DFT results

Task: estimate the HSE06@PBE result for the (001) surface of lutetium orthoniobate (LuNbO4) (space group P2/c) (thickness t = 10.4 Å).
Answer: valence band maximum below the vacuum level 8.52 eV

Q: What does PBEsol+SOC give for the (001) surface of rock-salt barium monoselenide (thickness t = 13.1 Å)?
A: The valence band maximum below the vacuum level is 4.10 eV.
Experiment gives BaSe (cubic, Fm-3m) an ionisation energy of 4.7 eV (298 K, photoelectric threshold).